saddle point for the gas-phase Si2H6 + H → SiH3SiH2 + H2 abstraction reaction, via the spin-doublet route by ωB97X-D3(BJ) -> length of the breaking Si–H bond 1.57 angstrom, Mayer bond order of the scissile silicon–hydrogen bond 0.77, hydrogen–hydrogen separation in the developing bond 1.26 angstrom, H-H Mayer bond order (forming bond) 0.16
second intermediate in the aqueous oxidation of the Si-H bond of SiHF2-H by HO2⁻, 3 further explicit waters, etchant at 1 mol/L, multistep oxidation; at this point: adduct by B3LYP-D4/C-PCM -> Si–H(leaving group) distance 1.474 angstrom, silicon–oxygen distance in the new bond 1.920 angstrom, angle between the newly bound group and the leaving group at the reaction center 86 deg
gas-phase reaction Si(OCH3)3(CH2CH2CH3) + SiH(OSiH3)3 → SiH(OCH3)2(CH2CH2CH3) + Si(OCH3)(OSiH3)3, second reactant: a molecular model of a hydride; surface modeled: silica by ωB97X-D3(BJ) -> newly formed Si–H bond distance in product 1 1.49 angstrom, MBO of the newly formed Si–H bond in product 1 0.96, partial atomic charge (Hirshfeld) on Si in product 1 0.45 e, Si-O bond length in the second product (bond formed by the reaction) 1.62 angstrom, second-product Mayer bond order for the newly created Si–O bond 1.24, Hirshfeld charge of the reaction-site Si atom in the second product 0.60 e
gas-phase reaction SiHCl3 + N2H4 → SiCl3NHNH2 + H2 by ωB97X-D3(BJ) -> Si–H bond distance (reacting bond, first reactant) 1.47 angstrom, Mayer bond order of the first reactant's reacting silicon–hydrogen bond 0.94, Hirshfeld charge q_Si in reactant 1 0.35 e, length of the reacting H–N bond in the second reactant 1.02 angstrom, H-N Mayer BO (reacting bond, reactant 2) 0.99
the intermediate in the aqueous cleavage of the Si-H bond of Si(OSiH3)3-H (a cluster model of silicon's native oxide) by H3PO4, 3 further explicit waters, etchant at 1 mol/L, associative path; at this point: adduct by B3LYP-D4/C-PCM -> Si–H(leaving group) distance 1.475 angstrom
first intermediate in the aqueous cleavage of the Si-H bond of Si(OSiH3)3-H (a cluster model of silicon's native oxide) by HF2⁻, 3 further explicit waters, etchant at 1 mol/L, associative path; at this point: adduct by B3LYP-D4/C-PCM -> Si–H(leaving group) distance 1.497 angstrom, silicon–fluorine distance in the new bond 1.708 angstrom, angle between the newly bound group and the leaving group at the reaction center 92 deg
gaseous SiHFBrI, name: bromofluoroiodosilane by ωB97X-D3(BJ) -> internuclear separation R(Si–H) 1.467 angstrom, internuclear separation R(Si–F) 1.590 angstrom, internuclear separation R(Si–Br) 2.186 angstrom, internuclear separation R(Si–I) 2.392 angstrom, Br–Si–F angle 108 deg, Br–Si–H angle 110 deg
the second intermediate in the aqueous cleavage of the Si-H bond of SiF3-H by HF2⁻, 3 further explicit waters, etchant at 1 mol/L, associative path; at this point: adduct by B3LYP-D4/C-PCM -> Si–H(leaving group) distance 1.499 angstrom
intermediate in the aqueous cleavage of the Si-H bond of Si(SiH3)F2-H (a cluster model of silicon) by HF, 3 further explicit waters, etchant at 1 mol/L, associative path; at this point: adduct by B3LYP-D4/C-PCM -> Si–H(leaving group) distance 1.479 angstrom
intermediate in the aqueous oxidation of the Si-H bond of Si(GeH3)(OH)2-H (a cluster model of SiGe) by H2O2, 3 further explicit waters, etchant at 1 mol/L, multistep oxidation; at this point: adduct by B3LYP-D4/C-PCM -> Si–H(leaving group) distance 1.491 angstrom